{"formula": "WRe3Se2Te6", "sg": "P3m1", "xc": "DFT (LDA)", "DOS within ~0.4 eV of EF [states/eV per atom]": 0.671}
{"formula": "NiCu", "sg": "Pmmn", "xc": "LAK", "remark": "doubtful", "DOS within ~0.4 eV of EF [states/eV per atom]": 0.853, "spin polarisation of the electronic states near the Fermi level [%]": -64.42}
{"formula": "MnRh2NiAl4", "sg": "Cmmm", "xc": "DFT-PBE", "DOS within ~0.4 eV of EF [states/eV per atom]": 0.443, "spin polarisation of the electronic states near the Fermi level [%]": -27.15, "largest local spin magnetic moment μ_spin [μB]": 1.182}
{"formula": "monoclinic molybdenum ditelluride", "case": "+3% (001) biaxial strain, out-of-plane dimension fixed", "xc": "PBE+D3(BJ)", "DOS within ~0.4 eV of EF [states/eV per atom]": 0.402, "strain energy Es [meV per atom]": 23.19, "average of the two in-plane principal stresses (tension taken as positive) [GPa]": 4.913}
{"formula": "W2Mo2GeSi7", "sg": "P4mm", "case": "+2.4% biaxial strain in the (001) plane, other dimensions held", "xc": "DFT-PBEsol", "DOS within ~0.4 eV of EF [states/eV per atom]": 0.131}
{"formula": "tetragonal NbCrSe2O10", "sg": "P4, no. 75", "xc": "DFT-PBEsol", "DOS within ~0.4 eV of EF [states/eV per atom]": 0.268, "spin polarisation of the electronic states near the Fermi level [%]": 17.19, "largest local spin magnetic moment μ_spin [μB]": 1.719}
{"formula": "FeZn13", "sg": "C2/m", "case": "-0.8% biaxial strain in the (001) plane", "xc": "DFT-PBE", "DOS within ~0.4 eV of EF [states/eV per atom]": 0.283}
{"formula": "monoclinic zirconium titanium nitride Zr2TiN3", "sg": "P2_1/m, no. 11", "xc": "DFT-PBE", "DOS within ~0.4 eV of EF [states/eV per atom]": 0.363}
{"formula": "CrRh2O4", "sg": "Fd-3m", "xc": "DFT (LDA)", "remark": "doubtful", "DOS within ~0.4 eV of EF [states/eV per atom]": 0.847}
{"formula": "hexagonal tungsten mononitride", "sg": "P6_3mc, no. 186", "case": "under uniaxial strain of +2% in the [0001] direction", "xc": "DFT-PBEsol", "DOS within ~0.4 eV of EF [states/eV per atom]": 0.417, "strain energy Es [meV per atom]": 7.033, "σ (uniaxial, tension positive) [GPa]": 11.71}
{"formula": "orthorhombic Mn-Fe-Ni compound MnFeNi6", "sg": "Cmmm, no. 65", "xc": "DFT (LDA)", "DOS within ~0.4 eV of EF [states/eV per atom]": 0.992, "spin polarisation of the electronic states near the Fermi level [%]": -12.20, "largest local spin magnetic moment μ_spin [μB]": 3.006}
{"formula": "trigonal NbGe2Sb", "sg": "P3m1, no. 156", "xc": "optB88-vdW", "DOS within ~0.4 eV of EF [states/eV per atom]": 0.529}